DFT results

With PBEsol, we obtain for Ga2PSb (space group P-4m2) a bulk elastic modulus of 65 GPa.
With rSCAN, we obtain for rock salt lanthanum phosphide (space group Fm-3m) (under 6 GPa pressure) an electronic density of states near the Fermi level (within about 0.2 eV) of 0.067 states/eV per atom.